Relaxed structures from a DFT study of an In vacancy near the interface of HfO2 on In-terminated InAs(001)

They can include metastable forms and reference structures, such as a clean host or a free molecule. Learned potentials proposed many of the starting structures, and made any amorphous part.

A periodic cell (As40H2Hf42In47O95, charge -1), relaxed in r2SCAN:
226
Lattice="12.2171 0 0 0 12.2171 0 -0.5656 0.4822 28.2393" pbc="T T T"
O 0.945 0.682 0.064
In 5.895 3.147 0.235
In 12.1 2.718 0.291
In 8.565 6.841 0.427
In 9.31 11.892 0.458
In 2.773 6.496 0.77
In 2.854 12.22 0.831
As 10.668 7.92 1.545
As 1.245 4.592 1.749
As 7.321 4.842 1.737
As 4.547 8.022 1.843
As 7.379 10.784 1.811
As 10.406 1.584 1.875
As 4.598 1.548 1.999
As 1.296 10.568 2.115
In 11.871 6.203 3.179
In 9.086 9.264 3.225
In 2.942 3.16 3.275
In 8.854 3.263 3.287
In 12.026 0.088 3.42
In 5.926 6.387 3.394
In 3.025 9.26 3.592
In 5.978 12.203 3.587
As 10.472 4.672 4.833
As 1.281 7.639 4.84
As 7.576 7.822 4.824
As 1.411 1.625 4.86
As 7.431 1.734 4.93
As 4.313 4.815 4.887
As 10.473 10.797 4.914
As 4.556 10.643 5.21
As 1.987 5.408 5.607
In 8.968 0.16 6.434
In 12.033 3.132 6.373
In 8.926 6.183 6.366
In 2.871 12.271 6.44
In 5.898 3.274 6.487
In 12.037 9.274 6.461
In 6.061 8.917 6.761
As 4.329 1.705 7.924
As 10.517 1.667 7.941
As 1.291 4.808 7.913
As 10.422 7.777 7.906
As 7.239 4.962 7.987
As 1.49 10.638 7.998
As 7.485 10.859 7.981
In 5.484 7.064 9.044
In 8.899 3.331 9.302
In -0.118 12.269 9.39
In 5.866 12.367 9.423
In 2.933 3.339 9.475
In 11.988 6.416 9.509
In 3.128 8.91 9.476
In 8.99 9.327 9.535
As 7.422 1.77 10.801
As 4.399 5.079 10.831
As 1.285 1.75 10.855
As 10.393 4.827 10.917
As 7.315 7.823 10.954
As 10.661 10.749 11.011
As 4.376 10.807 10.957
As 1.288 7.874 11.117
In 5.94 3.439 12.219
In 8.943 12.332 12.16
In 2.814 12.403 12.34
In 11.907 3.236 12.361
In 8.847 6.316 12.53
In 2.78 6.308 12.599
In 5.957 9.404 12.585
In -0.053 9.386 12.82
As 4.483 1.76 13.61
As 10.222 1.726 13.736
As 7.705 10.885 13.928
As 1.207 4.618 14.028
As 7.313 4.717 14.105
As 10.487 7.687 14.164
As 4.277 7.979 14.151
As 1.518 11.111 14.238
In 5.953 12.42 15.094
In 3.059 3.186 15.22
In 11.818 0.452 15.305
In 8.503 2.747 15.49
In 11.463 5.573 15.503
In 5.57 6.128 15.472
In 9.339 9.521 15.664
In 3.237 9.742 15.925
O 11.048 10.819 16.037
O 10.038 4.154 16.148
O 3.902 4.921 16.068
O 5.149 10.857 16.222
O 6.669 1.734 16.445
O 2.73 1.729 16.611
O -0.151 2.024 16.79
H 8.217 9.355 16.968
O 9.412 1.706 17.19
O 1.569 9.278 17.302
O 5.608 6.351 17.648
O 10.91 8.357 17.593
O 11.773 5.376 17.692
O 8.424 6.546 17.663
Hf -0.28 10.117 17.72
Hf 10.698 3.235 17.829
O 4.131 9.076 17.807
Hf 1.453 1.71 18.021
Hf 3.861 5.308 18.068
Hf 5.68 10.387 18.169
Hf 5.837 1.837 18.278
O 4.692 3.381 18.316
O 0.784 11.961 18.289
Hf 10.232 6.73 18.503
O 7.528 11.415 18.534
O 4.903 12.308 18.497
O 2.271 3.932 18.552
O 10.118 10.909 18.622
O 2.285 6.557 18.693
Hf 9.079 0.508 18.803
Hf 7.065 6.816 18.997
O 6.9 8.896 19.007
Hf 2.575 8.693 19.068
O 0.102 3.101 19.211
O 9.742 4.604 19.166
O 7.55 2.044 19.276
Hf 0.757 5.171 19.437
O 2.593 1.308 19.679
O 10.024 2.132 19.652
O 0.458 9.628 19.668
Hf 8.635 9.97 19.722
O 2.897 10.604 19.752
O 9.018 7.791 19.867
O 11.752 6.869 19.978
O 4.35 5.136 20.054
O 7.224 5.085 20.083
Hf 3.463 3.239 20.237
O 4.334 7.925 20.181
O 5.333 10.473 20.239
Hf 8.463 3.516 20.332
O 5.04 1.913 20.432
Hf 1.214 11.513 20.387
Hf 4.231 12.142 20.46
O 11.72 12.533 20.579
O 8.992 11.858 20.756
O 2.129 4.926 20.992
Hf 11.53 2.388 21.109
O 1.835 7.875 21.112
O 10.218 9.545 21.241
Hf -0.063 8.428 21.262
O -0.299 4.549 21.4
Hf 3.453 6.528 21.414
O 6.873 7.316 21.48
Hf 5.609 8.919 21.49
O 7.67 9.775 21.697
O 1.225 2.532 21.829
O 2.638 12.184 21.825
O 5.807 12.361 21.895
O 9.72 3.245 21.999
O 6.964 3.3 22.038
O 8.874 5.86 22.047
Hf 8.873 7.965 22.014
Hf 10.568 11.518 22.087
O 0.397 10.458 22.166
O 3.721 2.937 22.283
Hf 6.896 5.317 22.338
O 4.991 5.628 22.515
Hf 5.499 1.975 22.595
O 10.856 7.451 22.65
O 11.182 1.176 22.714
Hf 10.555 5.102 22.819
O 4.218 8.079 22.773
Hf 1.41 4.48 22.888
Hf 7.155 11.418 23.149
Hf 2.309 1.46 23.229
O 5.584 10.122 23.229
O 2.726 5.895 23.323
O 9.037 12.261 23.43
O 0.08 5.645 23.848
Hf 9.847 1.944 24.002
O 8.605 8.06 23.978
O 10.842 10.618 24.049
O 4.084 1.062 24.083
O 6.691 1.062 24.086
O 11.098 3.517 24.139
O 1.001 0.417 24.341
O 1.872 3.171 24.321
O 6.844 5.35 24.351
Hf 4.531 6.15 24.434
Hf 0.728 10.584 24.365
Hf 4.271 9.267 24.557
O 9.823 5.741 24.686
O 0.393 8.578 24.697
O 2.749 10.59 24.708
Hf 10.599 7.825 24.805
O 8.382 3.025 24.882
O 7.759 10.534 24.957
O 5.767 7.825 25.057
O 3.201 7.658 25.265
O 4.127 4.55 25.434
O 10.648 0.944 25.541
Hf 11.574 4.802 25.736
Hf 7.482 8.584 25.725
Hf 9.614 11.2 25.657
Hf 7.01 1.819 25.944
Hf 8.253 4.868 25.897
O 9.713 9.13 26.045
Hf 3.916 12.265 25.995
Hf 1.361 7.353 26.098
O 5.057 10.45 26.053
O 1.366 5.322 26.207
Hf 0.362 0.978 26.308
Hf 2.539 3.653 26.293
O 11.531 6.819 26.257
O 0.235 11.088 26.325
O 2.426 1.442 26.433
O 8.22 0.483 26.646
O 0.253 3.1 26.593
O 8.078 6.751 26.618
O 5.277 1.281 26.7
O 6.913 3.627 26.976
O 10.015 4.343 26.966
H 2.914 6.675 27.418
O 1.044 8.43 27.74
O 6.924 8.9 27.663
O 10.101 11.18 27.672
O 3.494 11.488 27.848
O 3.379 3.966 28.007
In -0.399 9.98 28.169
In 5.198 10.125 28.22

A periodic cell (As40H2Hf42In47O95, net moment 1 μB), relaxed in r2SCAN:
226
Lattice="12.2171 0 0 0 12.2171 0 -0.5656 0.4822 28.2393" pbc="T T T"
O 0.944 0.588 0.076
In 11.964 2.736 0.222
In 5.905 3.214 0.208
In 8.694 6.883 0.427
In 9.3 11.861 0.46
In 2.779 6.507 0.741
In 2.838 12.153 0.865
As 1.197 4.579 1.594
As 7.39 4.876 1.689
As 10.76 7.913 1.734
As 4.553 8.048 1.798
As 7.366 10.776 1.815
As 4.551 1.609 1.918
As 10.381 1.564 1.877
As 1.304 10.479 2.206
In 2.861 3.218 3.143
In 8.866 3.306 3.274
In 12.118 6.101 3.313
In 5.9 6.356 3.291
In 9.007 9.227 3.277
In 12.053 0.111 3.396
In 5.965 0.097 3.477
In 3.003 9.049 3.688
As 4.035 5.048 4.676
As 1.323 1.776 4.798
As 10.457 4.727 4.841
As 7.298 1.883 4.899
As 7.402 7.859 4.869
As 10.322 10.949 4.853
As 2.155 6.742 5.01
As 4.435 10.827 5.025
In 2.819 0.239 6.318
In 8.904 6.286 6.31
In 8.836 0.321 6.426
In 12.081 3.324 6.427
In 5.664 3.46 6.407
In 5.879 9.266 6.6
In 11.649 9.681 6.702
As 1.435 5.038 7.696
As 4.175 7.603 7.699
As 10.518 1.736 7.88
As 4.264 1.79 7.904
As 7.343 4.86 7.899
As 10.428 7.755 7.93
As 1.396 10.863 7.91
As 7.454 10.893 7.981
In 8.95 3.299 9.321
In 5.828 0.223 9.387
In 12.012 0.164 9.412
In 2.752 3.425 9.363
In -0.127 6.293 9.427
In 5.775 6.425 9.404
In 2.962 9.201 9.382
In 8.955 9.311 9.527
As 7.424 1.767 10.798
As 1.269 1.777 10.868
As 10.399 4.857 10.912
As 4.378 10.84 10.925
As 4.286 4.885 10.986
As 7.363 7.812 11.033
As 1.32 7.877 11.025
As 10.636 10.748 10.981
In 8.912 12.301 12.175
In 5.957 3.356 12.306
In 2.8 12.406 12.332
In 11.881 3.244 12.367
In 8.904 6.313 12.585
In 2.764 6.365 12.628
In 5.929 9.408 12.594
In -0.02 9.387 12.76
As 4.482 1.697 13.655
As 10.203 1.715 13.726
As 7.72 10.828 13.94
As 1.22 4.615 14.012
As 7.33 4.719 14.124
As 10.568 7.679 14.16
As 4.277 7.984 14.167
As 1.508 11.106 14.221
In 5.989 12.379 15.112
In 3.07 3.182 15.226
In 11.804 0.45 15.302
In 8.509 2.742 15.502
In 11.504 5.558 15.515
In 5.578 6.123 15.485
In 9.417 9.434 15.735
In 3.231 9.747 15.941
O 11.067 10.813 16.04
O 10.06 4.148 16.136
O 3.907 4.921 16.063
O 5.148 10.835 16.226
O 6.678 1.719 16.441
O 2.723 1.726 16.608
O -0.148 2.009 16.784
H 8.171 9.339 16.923
O 9.417 1.704 17.187
O 1.572 9.272 17.303
O 5.615 6.346 17.648
O 10.884 8.366 17.565
O 11.784 5.375 17.689
O 8.43 6.544 17.658
Hf -0.263 10.129 17.733
Hf 10.705 3.23 17.828
O 4.133 9.064 17.81
Hf 1.454 1.703 18.025
Hf 3.867 5.299 18.073
Hf 5.683 10.375 18.178
Hf 5.842 1.827 18.279
O 4.696 3.371 18.309
O 0.788 11.95 18.286
Hf 10.237 6.728 18.5
O 7.533 11.406 18.53
O 4.909 12.298 18.497
O 2.277 3.926 18.552
O 10.119 10.898 18.616
O 2.293 6.55 18.695
Hf 9.083 0.501 18.802
Hf 7.075 6.811 18.999
O 6.91 8.89 19.006
Hf 2.581 8.683 19.078
O 0.107 3.094 19.204
O 9.747 4.6 19.157
O 7.556 2.035 19.273
Hf 0.764 5.166 19.44
O 10.031 2.127 19.647
O 2.599 1.298 19.678
O 0.464 9.618 19.671
Hf 8.639 9.966 19.729
O 2.901 10.599 19.753
O 9.025 7.783 19.866
O 11.759 6.871 19.969
O 4.36 5.127 20.054
O 7.231 5.077 20.082
Hf 3.467 3.228 20.24
O 4.339 7.921 20.186
O 5.338 10.465 20.244
Hf 8.471 3.507 20.329
O 5.047 1.906 20.431
Hf 1.223 11.505 20.402
Hf 4.238 12.136 20.463
O 11.727 12.525 20.572
O 8.999 11.853 20.75
O 2.138 4.92 20.991
Hf 11.538 2.377 21.107
O 1.842 7.865 21.115
O 10.225 9.538 21.241
Hf -0.056 8.421 21.268
O -0.291 4.544 21.389
Hf 3.462 6.52 21.417
O 6.879 7.309 21.473
Hf 5.617 8.913 21.498
O 7.677 9.769 21.701
O 1.235 2.526 21.823
O 2.645 12.178 21.829
O 5.812 12.353 21.901
O 9.73 3.235 21.993
O 6.972 3.291 22.036
O 8.879 5.852 22.045
Hf 8.879 7.958 22.015
Hf 10.574 11.511 22.087
O 0.405 10.452 22.165
O 3.728 2.928 22.284
Hf 6.902 5.308 22.328
O 4.999 5.62 22.519
Hf 5.506 1.968 22.599
O 10.859 7.439 22.645
O 11.199 1.165 22.715
Hf 10.561 5.092 22.808
O 4.232 8.069 22.781
Hf 1.417 4.473 22.884
Hf 2.313 1.455 23.234
O 5.596 10.112 23.239
Hf 7.162 11.413 23.16
O 2.732 5.887 23.322
O 9.045 12.261 23.422
O 0.085 5.641 23.839
Hf 9.866 1.929 24.009
O 8.613 8.049 23.981
O 10.846 10.612 24.044
O 4.088 1.056 24.087
O 6.697 1.057 24.093
O 11.118 3.505 24.125
O 1.871 3.167 24.321
O 6.865 5.348 24.349
Hf 4.532 6.144 24.435
Hf 0.732 10.575 24.373
O 1.019 12.62 24.355
Hf 4.279 9.258 24.564
O 9.833 5.72 24.683
O 0.393 8.564 24.685
O 2.754 10.574 24.723
Hf 10.604 7.809 24.803
O 8.402 3.014 24.889
O 7.782 10.527 24.962
O 5.771 7.815 25.083
O 3.201 7.649 25.257
O 4.144 4.527 25.415
O 10.66 0.932 25.552
Hf 11.595 4.787 25.717
Hf 7.497 8.579 25.729
Hf 9.638 11.186 25.668
Hf 7.023 1.81 25.948
Hf 8.251 4.871 25.876
Hf 3.919 12.266 26
Hf 1.359 7.348 26.088
O 9.732 9.116 26.05
O 5.072 10.446 26.057
O 1.375 5.31 26.184
Hf 0.38 0.966 26.327
Hf 2.554 3.648 26.291
O 11.536 6.798 26.252
O 0.212 11.065 26.323
O 2.44 1.453 26.439
O 0.251 3.077 26.604
O 8.121 6.751 26.626
O 8.235 0.474 26.654
O 5.292 1.265 26.702
O 6.918 3.63 26.962
O 10.033 4.319 26.967
H 2.911 6.695 27.387
O 1.026 8.433 27.728
O 6.994 8.918 27.679
O 10.097 11.145 27.697
O 3.488 11.48 27.847
O 3.391 4.055 27.989
In -0.394 9.983 28.197
In 5.216 10.122 28.198

A periodic cell (As40H2Hf42In47O95, net moment 1 μB), relaxed in r2SCAN:
226
Lattice="12.2171 0 0 0 12.2171 0 -0.5656 0.4822 28.2393" pbc="T T T"
O 0.907 0.683 0.06
In 5.887 3.154 0.22
In 12.043 2.73 0.26
In 8.55 6.844 0.428
In 9.294 11.877 0.463
In 2.838 0.02 0.793
In 2.752 6.49 0.77
As 10.629 7.933 1.577
As 1.212 4.589 1.733
As 7.305 4.845 1.742
As 4.532 8.017 1.841
As 7.358 10.772 1.817
As 10.382 1.582 1.872
As 4.58 1.553 1.982
As 1.289 10.582 2.098
In 2.915 3.16 3.244
In 11.848 6.199 3.168
In 8.834 3.258 3.28
In 9.035 9.262 3.261
In 12.007 0.086 3.398
In 5.89 6.376 3.392
In 2.994 9.25 3.569
In 5.968 12.217 3.565
As 1.384 1.632 4.839
As 10.449 4.673 4.828
As 1.264 7.633 4.831
As 7.414 1.733 4.934
As 4.284 4.801 4.877
As 7.509 7.808 4.877
As 10.463 10.797 4.912
As 4.511 10.667 5.18
As 1.965 5.399 5.593
In 8.95 0.147 6.421
In 12.005 3.121 6.357
In 8.931 6.189 6.37
In 12.026 9.263 6.441
In 2.853 12.306 6.419
In 5.871 3.278 6.47
In 6.002 9.016 6.751
As 4.327 1.705 7.921
As 10.493 1.657 7.937
As 1.276 4.786 7.896
As 10.429 7.772 7.907
As 7.251 4.944 7.976
As 1.467 10.667 7.963
As 7.487 10.846 8.013
In 5.575 6.917 9.127
In 8.92 3.334 9.326
In 5.875 0.172 9.421
In -0.131 12.279 9.395
In 2.918 3.332 9.457
In 12.005 6.405 9.491
In 3.112 9.06 9.475
In 9.008 9.304 9.549
As 7.437 1.771 10.806
As 4.375 5.056 10.85
As 1.293 1.742 10.854
As 10.419 4.83 10.923
As 7.35 7.812 10.988
As 10.668 10.744 11.012
As 4.428 10.823 10.984
As 1.335 7.865 11.075
In 5.966 3.443 12.229
In 8.943 12.316 12.179
In 2.82 12.406 12.349
In 11.921 3.227 12.367
In 2.79 6.321 12.625
In 8.884 6.305 12.555
In 5.991 9.393 12.62
In -0.015 9.394 12.8
As 4.505 1.756 13.606
As 10.228 1.726 13.731
As 1.23 4.607 14.024
As 7.739 10.865 13.957
As 7.328 4.724 14.114
As 10.542 7.679 14.152
As 4.289 7.982 14.161
As 1.528 11.114 14.238
In 5.978 12.412 15.097
In 3.086 3.181 15.228
In 11.816 0.456 15.31
In 8.513 2.748 15.495
In 11.495 5.565 15.508
In 5.583 6.131 15.487
In 9.402 9.465 15.717
In 3.243 9.747 15.936
O 11.072 10.816 16.035
O 10.056 4.154 16.137
O 3.915 4.923 16.066
O 5.151 10.859 16.217
O 6.676 1.737 16.438
O 2.737 1.724 16.608
O -0.141 2.023 16.786
H 8.19 9.333 16.939
O 9.421 1.709 17.184
O 1.575 9.278 17.302
O 10.896 8.366 17.569
O 11.782 5.379 17.688
O 5.614 6.355 17.65
O 8.428 6.548 17.659
Hf -0.263 10.127 17.729
Hf 10.706 3.238 17.829
O 4.138 9.076 17.807
Hf 1.461 1.711 18.022
Hf 3.866 5.309 18.072
Hf 5.686 10.389 18.171
Hf 5.842 1.837 18.277
O 4.697 3.381 18.313
O 0.789 11.96 18.286
Hf 10.235 6.732 18.499
O 7.534 11.416 18.525
O 4.908 12.309 18.495
O 2.277 3.932 18.551
O 10.12 10.905 18.612
O 2.291 6.557 18.693
Hf 9.085 0.508 18.799
Hf 7.073 6.82 19
O 6.907 8.9 19.005
Hf 2.583 8.692 19.074
O 0.108 3.102 19.208
O 9.747 4.607 19.158
O 7.556 2.044 19.271
Hf 0.764 5.172 19.439
O 10.03 2.135 19.645
O 2.599 1.309 19.68
O 0.463 9.626 19.67
Hf 8.639 9.973 19.724
O 2.9 10.606 19.752
O 9.023 7.79 19.865
O 11.755 6.874 19.971
O 4.356 5.137 20.055
O 7.229 5.085 20.083
Hf 3.469 3.239 20.237
O 4.336 7.927 20.182
O 5.338 10.474 20.238
Hf 8.467 3.517 20.327
O 5.047 1.915 20.43
Hf 1.219 11.512 20.397
Hf 4.236 12.144 20.459
O 11.725 12.533 20.574
O 8.998 11.86 20.746
O 2.134 4.926 20.993
Hf 11.534 2.386 21.107
O 1.837 7.872 21.113
O 10.221 9.545 21.238
Hf -0.061 8.426 21.264
O -0.296 4.551 21.396
Hf 3.457 6.528 21.418
O 6.875 7.317 21.475
Hf 5.611 8.92 21.492
O 7.673 9.778 21.699
O 1.227 2.533 21.829
O 2.642 12.183 21.826
O 5.807 12.362 21.9
O 9.722 3.243 21.995
O 6.969 3.299 22.037
O 8.876 5.861 22.048
Hf 8.874 7.967 22.015
Hf 10.568 11.519 22.085
O 0.399 10.46 22.167
O 3.725 2.934 22.283
Hf 6.898 5.317 22.336
O 4.994 5.629 22.521
Hf 5.504 1.977 22.597
O 10.857 7.451 22.649
O 11.186 1.174 22.712
Hf 10.557 5.102 22.816
O 4.217 8.08 22.774
Hf 1.413 4.478 22.888
Hf 2.311 1.46 23.228
O 5.583 10.12 23.231
Hf 7.152 11.418 23.156
O 2.728 5.893 23.326
O 9.034 12.264 23.42
O 0.081 5.645 23.845
Hf 9.843 1.946 23.992
O 8.605 8.058 23.98
O 10.838 10.619 24.047
O 4.081 1.063 24.092
O 6.688 1.063 24.094
O 11.098 3.516 24.135
O 1.005 0.419 24.346
O 1.876 3.17 24.324
O 6.853 5.347 24.353
Hf 4.527 6.149 24.44
Hf 0.725 10.586 24.365
Hf 4.267 9.267 24.556
O 9.824 5.738 24.689
O 0.39 8.58 24.698
O 2.744 10.587 24.712
Hf 10.598 7.826 24.805
O 8.384 3.022 24.891
O 7.761 10.533 24.961
O 5.765 7.825 25.058
O 3.199 7.658 25.27
O 4.129 4.55 25.445
O 10.638 0.946 25.538
Hf 11.58 4.804 25.728
Hf 7.48 8.583 25.724
Hf 9.614 11.2 25.659
Hf 7.009 1.819 25.95
Hf 8.251 4.87 25.891
O 9.714 9.129 26.049
O 5.056 10.456 26.049
Hf 3.916 12.268 25.994
Hf 1.356 7.359 26.099
O 1.369 5.327 26.201
Hf 0.35 0.984 26.304
Hf 2.535 3.654 26.298
O 11.53 6.818 26.256
O 0.218 11.091 26.323
O 2.422 1.438 26.462
O 0.257 3.105 26.588
O 8.078 6.751 26.624
O 8.213 0.479 26.657
O 5.273 1.288 26.708
O 6.913 3.631 26.98
O 10.026 4.335 26.974
H 2.907 6.685 27.424
O 1.025 8.431 27.747
O 6.911 8.899 27.663
O 10.09 11.172 27.68
O 3.49 11.48 27.847
O 3.366 3.978 28.017
In -0.41 9.984 28.165
In 5.184 10.119 28.21

A periodic cell (As40H2Hf42In47O95, net moment 1 μB), relaxed in r2SCAN:
226
Lattice="12.2171 0 0 0 12.2171 0 -0.5656 0.4822 28.2393" pbc="T T T"
In 11.807 3.182 0.34
In 5.936 3.272 0.286
In 8.555 6.892 0.387
In 9.299 11.922 0.468
In 3.074 0.249 0.563
In 2.69 6.716 0.812
As 10.55 8.066 1.512
As 1.178 4.801 1.792
As 7.399 4.902 1.763
As 4.69 8.004 1.796
As 7.333 10.866 1.787
As 10.462 1.609 1.865
As 4.533 1.74 2.062
As 1.079 10.276 2.501
In 11.767 6.422 3.15
In 8.97 9.301 3.25
In 8.976 3.361 3.317
In 2.856 3.389 3.382
In 11.979 0.148 3.535
In 6.075 0.204 3.511
In 5.896 6.283 3.478
In 3.438 9.509 3.481
As 1.109 8.399 4.212
As 1.335 1.785 4.858
As 7.461 1.9 4.928
As 10.534 4.836 4.858
As 7.455 7.879 4.885
As 10.264 10.946 4.909
As 4.175 5.006 5.01
As 4.631 11.011 5.171
In 11.973 9.458 6.291
In 2.845 0.291 6.431
In 5.793 3.411 6.377
In 8.959 6.323 6.38
In 8.897 0.303 6.497
In -0.064 3.398 6.473
In 5.969 9.242 6.647
As 1.56 5.084 7.681
As 4.195 7.596 7.655
As 4.36 1.819 7.949
As 10.572 1.774 7.885
As 7.401 4.848 7.918
As 10.57 7.824 7.851
As 1.381 10.842 7.864
As 7.505 10.89 8.039
In 9.005 3.316 9.344
In 2.962 9.228 9.336
In 5.858 0.212 9.427
In 2.753 3.435 9.35
In -0.085 6.292 9.382
In 5.795 6.426 9.372
In -0.16 12.364 9.377
In 9.078 9.29 9.49
As 7.47 1.77 10.805
As 1.308 1.756 10.855
As 10.463 4.87 10.911
As 4.403 10.811 10.926
As 4.32 4.883 10.973
As 7.425 7.808 10.983
As 1.358 7.872 10.997
As 10.692 10.753 10.982
In 8.969 12.311 12.165
In 11.935 3.241 12.349
In 5.984 3.361 12.293
In 2.823 12.392 12.319
In 8.939 6.313 12.562
In 2.805 6.366 12.605
In 5.966 9.368 12.56
In 0.018 9.372 12.746
As 4.503 1.694 13.635
As 10.244 1.728 13.722
As 7.721 10.846 13.904
As 1.249 4.627 14.004
As 7.35 4.725 14.114
As 10.587 7.686 14.149
As 4.312 7.974 14.162
As 1.539 11.094 14.213
In 5.989 12.381 15.105
In 3.082 3.171 15.205
In 11.833 0.438 15.284
In 8.524 2.755 15.478
In 11.523 5.561 15.502
In 5.591 6.107 15.486
In 9.382 9.491 15.636
In 3.242 9.736 15.921
O 11.076 10.801 16.01
O 10.08 4.153 16.129
O 3.924 4.898 16.069
O 5.157 10.835 16.223
O 6.672 1.712 16.443
O 2.733 1.724 16.602
O -0.146 1.995 16.788
H 8.247 9.302 16.924
O 9.41 1.719 17.169
O 1.578 9.254 17.288
O 8.426 6.519 17.648
O 10.918 8.334 17.58
O 11.79 5.357 17.691
O 5.611 6.331 17.656
Hf -0.271 10.096 17.7
Hf 10.71 3.226 17.818
O 4.131 9.059 17.802
Hf 1.46 1.695 18.013
Hf 3.87 5.277 18.073
Hf 5.677 10.372 18.169
Hf 5.835 1.813 18.269
O 4.687 3.353 18.324
O 0.8 11.936 18.271
Hf 10.235 6.706 18.484
O 7.529 11.393 18.481
O 4.898 12.29 18.511
O 2.273 3.905 18.56
O 10.12 10.889 18.573
O 2.295 6.531 18.702
Hf 9.076 0.489 18.761
Hf 7.077 6.801 18.992
O 6.906 8.88 18.984
Hf 2.578 8.673 19.062
O 0.103 3.084 19.211
O 9.743 4.581 19.158
O 7.545 2.017 19.27
Hf 0.76 5.152 19.439
O 10.024 2.109 19.639
O 0.466 9.61 19.649
O 2.584 1.272 19.683
Hf 8.642 9.95 19.686
O 2.907 10.576 19.771
O 9.017 7.76 19.85
O 11.748 6.845 19.969
O 4.349 5.104 20.063
O 7.228 5.058 20.079
O 4.337 7.908 20.178
O 5.35 10.462 20.245
Hf 3.446 3.216 20.251
Hf 8.47 3.482 20.32
Hf 1.217 11.503 20.36
O 5.026 1.9 20.455
Hf 4.231 12.122 20.474
O 11.719 12.525 20.55
O 8.99 11.829 20.681
O 2.126 4.906 20.998
Hf 11.536 2.359 21.1
O 1.828 7.854 21.105
Hf -0.07 8.407 21.239
O 10.224 9.524 21.193
O -0.297 4.527 21.41
Hf 3.445 6.512 21.403
O 6.879 7.3 21.45
Hf 5.615 8.905 21.487
O 7.68 9.76 21.689
O 1.24 2.525 21.814
O 2.619 12.169 21.839
O 5.776 12.346 21.93
O 9.727 3.205 22
O 6.967 3.278 22.032
O 8.876 5.838 22.048
Hf 8.878 7.955 21.995
Hf 10.541 11.508 22.036
O 0.391 10.45 22.14
O 3.704 2.923 22.318
Hf 6.892 5.303 22.29
O 4.994 5.629 22.507
Hf 5.495 1.971 22.604
O 10.855 7.431 22.64
O 11.245 1.142 22.727
Hf 10.555 5.079 22.817
O 4.2 8.062 22.765
Hf 1.414 4.454 22.897
Hf 2.284 1.444 23.222
O 5.588 10.085 23.231
Hf 7.152 11.407 23.176
O 2.727 5.867 23.321
O 9.008 12.316 23.288
O 0.079 5.616 23.856
O 10.77 10.579 23.948
Hf 9.831 1.917 23.958
O 8.597 8.027 23.96
O 4.046 1.047 24.107
O 6.677 1.061 24.107
O 11.099 3.489 24.15
O 6.843 5.331 24.328
Hf 0.666 10.543 24.295
O 1.805 3.133 24.371
Hf 4.527 6.138 24.421
Hf 4.237 9.23 24.532
O 1.079 12.61 24.464
O 9.827 5.711 24.692
O 0.379 8.551 24.678
O 2.689 10.518 24.725
Hf 10.587 7.795 24.803
O 8.41 3.008 24.915
O 7.817 10.553 24.942
O 5.749 7.812 25.045
O 3.181 7.613 25.273
O 4.149 4.509 25.399
O 10.639 0.937 25.516
Hf 11.597 4.753 25.722
Hf 7.48 8.609 25.676
Hf 9.725 11.166 25.72
Hf 8.196 4.889 25.849
Hf 3.921 12.221 25.941
Hf 7.018 1.799 25.966
O 9.697 9.09 26.038
O 5.055 10.461 25.988
Hf 1.336 7.361 26.122
O -0.103 11.017 26.138
O 1.355 5.279 26.22
O 11.543 6.777 26.247
Hf 0.335 0.958 26.322
Hf 2.587 3.67 26.307
O 2.447 1.474 26.592
O 8.035 6.758 26.591
O 8.248 0.47 26.653
O 5.286 1.197 26.687
O 0.156 3.003 26.817
O 6.898 3.628 26.972
O 10.006 4.441 27.007
H 2.797 6.711 27.478
O 6.928 8.948 27.61
O 1.02 8.571 27.698
O 10.096 11.178 27.752
O 3.499 11.427 27.825
O 3.43 4.049 27.996
In 5.235 10.147 28.172
In -0.234 10.278 28.206
O 0.559 12.522 28.21
